DFT results

step HCOOH* → CHOH* + O* on DMPD-precovered Ru(10-15) (1.2 DMPD/nm²), 1.69 nm² cell, dmpd: 2,4-dimethylpentadienyl | optB88-vdW//rev-vdW-DF2 (remark: the same calculation in rev-vdW-DF2 missed its lab check on clean surfaces' barriers; any barrier to entering the layer is left out) | transition-state energy relative to the gas-phase reactant -0.49 eV
a 4-layer stack of GaS in AbbA CaaC AbbA BaaB stacking, sites lettered from the bottom, anions in capitals | LDA (remark: not checked against measurements) | V_2 − V_1 (mean electrostatic potential at each layer's atoms, layers numbered from the bottom) 30.2 mV | V_3 − V_2 (mean electrostatic potential at each layer's atoms, layers numbered from the bottom) -24.3 mV | V_4 − V_3 (mean electrostatic potential at each layer's atoms, layers numbered from the bottom) -5.6 mV
GaAlAs2 (space group P-4m2) with 12.5% of the Al atoms replaced by Cd (1.4×10²¹ cm⁻³), non-SOC calculation, ordered alloy host at its undoped r2SCAN lattice constants, periodic neutral impurity array | HSE06 on r²SCAN geometries (remark: not checked against measurements) | number of mobile holes per impurity atom 1 | computed host E_g without dopants 1.824 eV
polar Pca2₁ ZrO2 with cation-site fractions of 6.25% Sr and 6.25% W, cell and ions relaxed to zero stress, single Zr28Sr2W2O64 SQS cell | r²SCAN+rVV10 (remark: not checked against measurements) | unit-cell edge length a 5.285 angstrom | b-axis lattice parameter 5.090 angstrom | unit-cell parameter c 5.113 angstrom
fluorinated m-HfO2(001) with 7.6 bridging F/nm², surface Hf atom (bonded to 5 O and 2 F, and to O of the adsorbate; 1.4 Å below the adsorbate-free surface's top heavy atom) beside adsorbed atomic O, coverage = 0.95/nm2 | HSE06 ΔSCF on r²SCAN+rVV10 geometries (remark: its lab check passed, but had no case like this; one of several forms of this termination; the surface is metastable, as it has a lower form; less sure for a transition metal in a compound) | ΔE_B(Hf 4f7/2) relative to the substrate line 0.48 eV
COOH(ads) → CO(ads) + OH(ads) on η2-phase CuAl(001), Al/Cu-terminated, Miller indices referred to axes b < c < a | RPBE//rev-vdW-DF2 (remark: not checked against measurements) | reaction energy for separately adsorbed reactants and products -0.25 eV
OH- and NH-covered beta-phase Si3N4(0001) (6.0 and 6.0 per nm², respectively), Zn atom (in C2H5Zn; bonded to C, and to O of the surface) of the adsorbed product of the step O-H* + ZnEt2 → O-ZnEt* + C2H6, coverage = 0.67/nm2 | r²SCAN on r²SCAN+rVV10 geometries (remark: the surface is metastable, as it has a lower form; the product may have lower forms) | ground-state partial charge on Zn from Bader analysis 0.94 e | q_Bader(Zn) with the core hole (hole charge included) 1.50 e | gain in QTAIM electron population of the adsorbate due to the core hole (exaggerates the charge transfer) 0.20
monoclinic HfO2(001) on amorphous SiO2, Si atom (bonded to 3 O at 1.62 to 1.66 Å and 1 Si at 2.36 Å; 1.6 Å from the defect's centre; 2.9 Å into the amorphous SiO2 from the interface) at an O vacancy (charge 0; 2.0 Å into the amorphous SiO2 from the interface) in a stack | HSE06 (remark: one small model of the interface) | Si IAO charge (ground state) 1.36 e
amorphous oxide of In and Zn in the atomic ratio 1:2, O atom (of a hydroxyl; neighbours Zn at 2.00 Å (which has 4 O), In at 2.17 Å (6 O), In at 2.24 Å (6 O); H at 1.020 Å; 1.02 Å from the defect) at interstitial H (charge +1; as a hydroxyl; nearest metals Zn at 2.3 Å, Zn at 2.4 Å, In at 2.4 Å, Zn at 2.4 Å and In at 2.8 Å), 1 eV broadening, energies calibrated against the measured ZnO peak | r²SCAN with half a core hole (remark: not checked against measurements; a learned potential made the glass) | maximum cross-section σ_max of the 1st of 2 O K-edge absorption peaks 0.73 Mb | O K-edge XANES peak height (absolute cross section, 2nd of 2 peaks) 1.54 Mb
cubic Ta (space group Im-3m), randomly distributed W_Ta substitutional defects, defect-to-lattice-site ratio 25.0:100 | PBEsol | calculated density 17.8 g/cm^3 | volumetric strain with respect to the ideal crystal with an equal number of sites (error bar of at least 0.5 percentage points) -3.3 %
clean InN(000-1) with a 2×2 In-adatom reconstruction, reaction H2O(g) → OH* + H* (dissociative adsorption; OH goes to the In adatom and H to the N rest atom) at an adatom and the nearest rest atom (bare In and bare N), 1.30 nm² simulation cell | HSE06-D3(BJ)//r²SCAN+rVV10 (remark: not checked against measurements) | E_rxn (product vs. separated reactants) -2.88 eV
ZrO2:Sc (Pca2₁, 12.5% cation-site substitution, 3.12% of O sites vacant for charge balance), lattice-matched to the polar phase's (001) plane under +2% biaxial strain, own minimum-energy orientation, cation disorder from a single Zr28Sc4O62 SQS | LDA (remark: not checked against measurements) | computed bandgap (counting any defect levels) 3.57 eV